Simulation summary

At the LAK on r2SCAN geometries level, a Ga atom (bonded to 4 O; 3.09 Å from the defect) at an O vacancy (charge +2; the missing O was bonded to 1 In and 2 Zn; nearest metals Zn at 2.2 Å, In at 2.4 Å, Zn at 3.0 Å, Ga at 3.1 Å and Ga at 3.2 Å) in amorphous InGaZnO4 of low density (5.24 g/cm³) (remark: such values missed their lab check; a learned potential made the glass) shows a ⁷¹Ga C_Q of 16.4 MHz.